## Zn2SnO4 (P4122), with 6.25% of Zn replaced by Ta (1.5 × 10^21 cm^-3), dopants: neutral and periodic, site neighbors: 6 O, lattice: undoped r2SCAN, site symmetry: 1, SOC: off
LAK on r2SCAN geometries results
remark: not checked against measurements; its carriers are neither clearly free nor bound
calculated mean energy of the second-lowest minority-spin impurity band in the gap (above the valence band edge): 1.97 eV
calculated bottom of the second-lowest minority-spin impurity band in the gap (above the valence band edge): 1.60 eV
calculated top of the second-lowest minority-spin impurity band in the gap (above the valence band edge): 2.07 eV
filling of the second-lowest minority-spin impurity band in the gap: 100 %
share on Ta of the second-lowest minority-spin impurity band in the gap: 6 %
share on Ta's neighbors of the second-lowest minority-spin impurity band in the gap: 30 %

## V-doped 4H-SiC (P6₃mc, 1.3×10²¹ cm⁻³, 2.78% of C sites substituted), dopants neutral and periodically repeated, site with 4 Si nearest neighbours (hexagonal), cell held at the undoped r2SCAN lattice, Wyckoff site symmetry m, SOC off
HSE06 on r2SCAN geometries results
remark: not checked against measurements; another form is close in energy, and other methods may prefer it
calculated mean energy of the second-lowest minority-spin impurity band in the gap (above the valence band edge): 1.00 eV
calculated bottom of the second-lowest minority-spin impurity band in the gap (above the valence band edge): 0.79 eV
calculated top of the second-lowest minority-spin impurity band in the gap (above the valence band edge): 1.25 eV
filling of the second-lowest minority-spin impurity band in the gap: 100 %
share on V of the second-lowest minority-spin impurity band in the gap: 45 %
share on V's neighbors of the second-lowest minority-spin impurity band in the gap: 22 %

## diamond (Fd-3m) with 1.56% of the C atoms replaced by Tl (2.8×10²¹ cm⁻³), periodic neutral impurities, r2SCAN lattice of the undoped host, spin-orbit coupling neglected
HSE06 on r2SCAN geometries results
remark: not checked against measurements; the valence band edge is ill-defined
calculated mean energy of the second-lowest minority-spin impurity band in the gap (above the valence band edge): 1.50 eV
calculated bottom of the second-lowest minority-spin impurity band in the gap (above the valence band edge): 1.32 eV
calculated top of the second-lowest minority-spin impurity band in the gap (above the valence band edge): 1.79 eV
filling of the second-lowest minority-spin impurity band in the gap: 52 %
share on Tl of the second-lowest minority-spin impurity band in the gap: 27 %
share on Tl's neighbors of the second-lowest minority-spin impurity band in the gap: 36 %

## 4H-SiC (P63mc) with Zn on 1.56% of the Si sites (7.6×10²⁰ cm⁻³), periodic array of neutral dopants, site beside 4 C (hexagonal), at the undoped r2SCAN lattice, site symmetry 3m, no spin-orbit coupling
HSE06 on r2SCAN geometries results
remark: not checked against measurements; another form is close in energy, and other methods may prefer it; the valence band edge is ill-defined
calculated mean energy of the second-lowest minority-spin impurity band in the gap (above the valence band edge): 0.70 eV
calculated bottom of the second-lowest minority-spin impurity band in the gap (above the valence band edge): 0.55 eV
calculated top of the second-lowest minority-spin impurity band in the gap (above the valence band edge): 0.85 eV
filling of the second-lowest minority-spin impurity band in the gap: 5 %
share on Zn of the second-lowest minority-spin impurity band in the gap: 16 %
share on Zn's neighbors of the second-lowest minority-spin impurity band in the gap: 39 %

## cubic BN (F-43m) with Cd on 3.12% of the B sites (2.7×10²¹ cm⁻³), periodic array of neutral dopants, at the undoped r2SCAN lattice, no spin-orbit coupling
LAK on r2SCAN geometries results
remark: not checked against measurements; the valence band edge is ill-defined
calculated mean energy of the second-lowest minority-spin impurity band in the gap (above the valence band edge): 0.83 eV
calculated bottom of the second-lowest minority-spin impurity band in the gap (above the valence band edge): 0.74 eV
calculated top of the second-lowest minority-spin impurity band in the gap (above the valence band edge): 0.96 eV
filling of the second-lowest minority-spin impurity band in the gap: 51 %
share on Cd of the second-lowest minority-spin impurity band in the gap: 21 %
share on Cd's neighbors of the second-lowest minority-spin impurity band in the gap: 43 %